Simulation summary

| compound | symmetry | functional | remark | mixing energy relative to TaC and TaP in the Fm-3m structure [meV atom⁻¹] |
|---|---|---|---|---|
| Ta2CP | P4/mmm | DFT (r2SCAN) | doubtful: it includes the strain energy of another functional's geometry | 341.6 |
| Ta4CP3 | Pm-3m | DFT (r2SCAN) | doubtful: it includes the strain energy of another functional's geometry | 237.6 |